{"formula": "NH2/NH-terminated a-Si3N4 (4.3 NH2 nm⁻², 4.3 NH nm⁻²)", "case": "C atom (in C11H20O2; bonded to 2 C and O) of reacted 2,2,6,6-tetramethyl-3,5-heptanedione (enol) (inserted into a surface Si-N bond), adsorption density 0.43 nm⁻²", "xc": "PBEsol ΔSCF on r2SCAN+rVV10 geometries", "remark": "not checked against measurements; one small patch, and a learned potential made the glass; the surface is metastable, as it has a lower form; other products may be lower", "core-level C 1s binding-energy shift (relative to C bonded to O and 2 C in gaseous Hthd, 1.32, 1.37 and 1.51 Å from its heavy neighbours) [eV]": -2.03}
{"formula": "clean silicon (111) surface with its 2×2 adatom–rest-atom reconstruction", "case": "C atom (in CO; bonded to O, and to 2 Si of the surface) of reacted CO (inserted into a surface Si-Si bond), adsorption density 0.65 nm⁻²", "xc": "r2SCAN ΔSCF on r2SCAN+rVV10 geometries", "remark": "not checked against measurements; the real surface's full reconstruction is left out; other products may be lower; less sure, as electrons probably drifted into a level that the hole pulls down", "C 1s core-electron binding energy shift (ΔCEBE) relative to C bound to O in an isolated CO molecule [eV]": -5.93, "final-state component ΔE_final of the C 1s shift from C bonded to O in CO gas [eV]": -5.89}
{"formula": "bare W(110)", "case": "C atom (in CO; bonded to O, and to 2 W of the surface) of the adsorbed product of the step Co(C5H5)(CO)* → Co(C5H5)* + CO* (earlier: CoCp(CO)2 dissociates at its bond to CO), coverage 0.88 per nm²", "xc": "PBEsol ΔSCF on r2SCAN+rVV10 geometries", "remark": "not checked against measurements; the product may have lower forms", "vacuum-referenced C 1s binding-energy shift ΔE_b (adsorbate-free work function φ added) from C attached to O and Co in gaseous (η⁵-C₅H₅)Co(CO)₂ [eV]": -2.81}
{"formula": "hydroxylated m-HfO2(-111) surface with terminal OH, bridging OH and H2O coverages of 2.3, 2.3 and 2.3 nm⁻²", "case": "C atom (in C12H33HfN4; bonded to 3 H and N; C-N 1.47 Å) of reacted Hf(NEtMe)4 (turned into C12H33HfN4 (with H from the slab, on Hf and O)), adsorption density 0.76 nm⁻²", "xc": "r2SCAN ΔSCF on r2SCAN+rVV10 geometries", "remark": "not checked against measurements; other products may be lower", "core-level C 1s binding-energy shift relative to C bonded to 3 H and N in gaseous Hf(NEtMe)4, a mean over 4 such atoms [eV]": -0.02, "initial-state part of the C 1s shift relative to C bonded to 3 H and N in gaseous Hf(NEtMe)4, a mean over 4 such atoms [eV]": 0.75, "ΔE_FS for C 1s relative to C bonded to 3 H and N in gaseous Hf(NEtMe)4, mean of 4 such atoms [eV]": -0.77}
{"formula": "Pt(111) with one fcc-bound O atom per four top-layer Pt atoms (2×2 periodicity)", "case": "C atom (in C5H5; bonded to H and 2 C; one of 2 alike) of the adsorbed product of the step RuCp2 → Ru(C5H5)* + C5H5*, adsorption density 0.94 nm⁻²", "xc": "r2SCAN ΔSCF on r2SCAN+rVV10 geometries", "remark": "not checked against measurements; the program warned about the relaxation's electronic state; the product may have lower forms", "C 1s core-level shift relative to C bonded to H, 2 C and Ru in gas-phase RuCp2 (adsorbate-free surface's work function added) [eV]": -0.76, "initial-state part of the C 1s shift (relative to C bonded to H, 2 C and Ru in gaseous RuCp2, after adding the adsorbate-free surface's work function) [eV]": 1.62, "final-state (screening) part of the C 1s shift (relative to C bonded to H, 2 C and Ru in gaseous RuCp2, after adding the adsorbate-free surface's work function) [eV]": -2.38}
{"formula": "carbon", "sg": "Fd-3m", "case": "Mg-Sn pair (Mg_C–Sn_C), charge 0, atom: C with 3 C at 1.49 to 1.61 Å, 1 Mg at 1.85 Å and 1 Sn at 2.32 Å, 1.8 Å from the defect", "xc": "PBEsol ΔSCF on r2SCAN geometries", "remark": "such values missed their lab check; one k-point can split like atoms by about 0.3 eV", "C 1s core-level shift (CLS) referenced to the ideal bulk crystal [eV]": -1.71}
{"formula": "bare Cu(111)", "case": "C atom (bonded to O and Ru) of intact adsorbed tricarbonyl(1,3-cyclohexadiene)ruthenium, coverage 1.14 per nm²", "xc": "RPBE ΔSCF on r2SCAN+rVV10 geometries", "remark": "not checked against measurements; partly dissociated, with a bond stretched by over 18%; at best metastable, as a reacted form is lower", "core-level C 1s binding-energy shift (relative to C bonded to O and Ru in gaseous Ru(chd)(CO)3, after adding the adsorbate-free surface's work function) [eV]": -1.90}
{"formula": "Al2O3(0001) (α phase, clean surface)", "case": "C atom (bonded to 3 H and B, and to Al of the surface) of intact adsorbed BMe3, adsorption density 0.73 nm⁻²", "xc": "HSE06 ΔSCF on r2SCAN+rVV10 geometries", "remark": "not checked against measurements", "core-level C 1s binding-energy shift (relative to C bonded to 3 H and B in gaseous BMe3) [eV]": -0.18}
{"formula": "clean MgO(100)", "case": "C atom (bonded to 3 H and C; one of 8 alike) of intact adsorbed Ti(OiPr)4, adsorption density 0.57 nm⁻²", "xc": "r2SCAN ΔSCF on r2SCAN+rVV10 geometries", "remark": "not checked against measurements", "core-level C 1s binding-energy shift (relative to C bonded to 3 H and C in gaseous Ti(OiPr)4) [eV]": -0.72, "initial-state part of the C 1s shift (relative to C bonded to 3 H and C in gaseous Ti(OiPr)4) [eV]": 0.05, "final-state (screening) part of the C 1s shift (relative to C bonded to 3 H and C in gaseous Ti(OiPr)4) [eV]": -0.77}
{"formula": "bare Co(0001) surface", "case": "C atom (in C5MoO5; bonded to O and Mo, and to 3 Co of the surface) of the adsorbed product of the step Mo(CO)6 → Mo(CO)5* + CO*, adsorption density 1.19 nm⁻²", "xc": "RPBE ΔSCF on r2SCAN+rVV10 geometries", "remark": "not checked against measurements; the product may have lower forms", "C 1s core-level shift (work function of the adsorbate-free surface added) with respect to C bound to O and Mo in gaseous molybdenum hexacarbonyl [eV]": -3.06}
{"formula": "low-cristobalite SiO2 (101) facet terminated by single silanols at 4.9/nm²", "case": "C atom (in C16H36MgN4; bonded to 3 H and C; C-C 1.52 Å; one of 8 alike) of reacted bis(N,N'-diisopropylacetamidinato)magnesium (turned into C16H36MgN4 (with H2 from the slab, on O)), adsorption density 0.61 nm⁻²", "xc": "HSE06 ΔSCF on r2SCAN+rVV10 geometries", "remark": "not checked against measurements; other products may be lower", "core-level C 1s binding-energy shift (relative to C bonded to 3 H and C in gaseous Mg(iPr-amd)2, a mean over 8 such atoms) [eV]": 0.56}
{"formula": "clean NiSi(010) surface (indexed in Pnma with b as the shortest axis)", "case": "C atom (bonded to 3 H and C; one of 4 alike) of intact adsorbed Si(OEt)4, adsorption density 0.44 nm⁻²", "xc": "RPBE ΔSCF on r2SCAN+rVV10 geometries", "remark": "not checked against measurements; the thin slab distorts; the surface is metastable, as it has a lower form", "core-level C 1s binding-energy shift (relative to C bonded to 3 H and C in gaseous Si(OEt)4, after adding the adsorbate-free surface's work function) [eV]": -0.28}